Task: estimate the GGA-PBEsol result for wurtzite gallium(III) antimonide (space group P6_3mc, #186) (-1% uniaxial strain along [11-20]).
Answer: volume per atom 28.4 Å³/atom

Q: What does PBE+D3(BJ) give for ordered SnS0.75Se1.25 (space group Cm, #8) (-1% biaxial strain in the (100) plane)?
A: The volume per atom is 24.3 Å³/atom.

Task: estimate the HSEsol result for YF3 (yttrium(III) fluoride) (space group Pm-3m, #221).
Answer: computed bandgap 9.28 eV

Q: What does r²SCAN give for MgTiO3 (magnesium titanium trioxide) (space group C2/m, #12) (+3% biaxial strain in the (001) plane, other dimensions held)?
A: The conduction-band effective mass is 4.86 m_e.

In the lab, Ga0.8Al0.2N (alloy, P63mc) shows an optical gap of 3.88 eV (film, 298 K, n-type, on sapphire, transmission cut-off near 320 nm, optical transmission).
Q: What does HSE06@PBE give for ordered Ga0.8Al0.2N (space group I-4, #82)?
A: The computed smallest valence-to-conduction band gap at the same k-point is 3.513 eV.

Task: estimate the r²SCAN result for CdZn2O3 (space group P63mc) (+2.4% uniaxial strain along [0001]).
Answer: computed smallest valence-to-conduction band gap at the same k-point 0.493 eV

Task: estimate the MACE-MPA-0 (machine-learned potential) result for MnCo (space group P-6m2, #187).
Answer: volume per atom 10.5 Å³/atom

Q: What does GGA-PBE give for MgHgF4 (space group Cmmm) (+1.6% biaxial strain in the (100) plane) (remark: doubtful)?
A: The lowest q = 0 optical phonon frequency ν_opt (minus sign if imaginary) is 54.24 cm^-1.

Task: estimate the r²SCAN result for HfN (hafnium(III) nitride) (space group P6_3/mmc, #194) (+0.5% biaxial strain in the (0001) plane) (remark: doubtful: it includes the strain energy of another functional's geometry).
Answer: total energy per atom referenced to zero strain 0.633 meV atom⁻¹

Task: estimate the PBE0@PBE result for InAlGa2O6 (space group R3) (+1% uniaxial strain along [1-100]).
Answer: computed smallest valence-to-conduction band gap at the same k-point 4.810 eV

Task: estimate the MACE-MPA-0 (machine-learned potential) result for Co3Pd2Si10 (space group C2/m, #12).
Answer: lowest q = 0 optical phonon frequency ν_opt (minus sign if imaginary) 50.54 cm^-1

Task: estimate the r²SCAN result for Zn3S2Se (space group I-4m2).
Answer: computed smallest valence-to-conduction band gap at the same k-point 2.328 eV

Task: estimate the GLLB-SC result for Sr2HfTiO6 (space group P4/mmm, #123) (+4.5% biaxial strain in the (110) plane).
Answer: conduction-band effective mass 1.07 m_e

Task: estimate the GGA-PBE result for Cs2Zn3N2O (space group P6/mmm).
Answer: volume per atom 30.4 Å³/atom

Task: estimate the GGA-PBE result for Pb2MgMoO6 (space group I4/m, #87).
Answer: a 5.646 Å, lattice parameter c 8.113 Å, ρ_calc 8.099 g/cm^3, nearest-neighbor distance averaged over all atoms 2.094 Å, minimum first-shell coordination distance d_min of Mo 1.938 Å and longest Mo bond length in the first coordination shell 1.944 Å

Q: What does LDA give for MgCuPI (space group R3m) (remark: doubtful: it includes the strain energy of another functional's geometry)?
A: The ΔH_f is -0.47 eV atom⁻¹.